Au4Al [I4/m, No. 87], (101) surface plane, film 11.6 angstroms in thickness by r²SCAN => work function 4.87 eV